Computed values

C on O's site near the interface of amorphous SiO2 on amorphous InGaZnO4 (model 2), 2.0 Å into the amorphous InGaZnO4 from interface 1 by TASK (remark: one site in one model; a metastable level in HSE06; the glass itself may hold the carrier; includes a wider rearrangement of the stack; an unsure charge correction; the same calculation in HSE06 missed its lab check) → thermodynamic transition level ε(+4/+3) relative to the valence band maximum of amorphous InGaZnO4 1.57 eV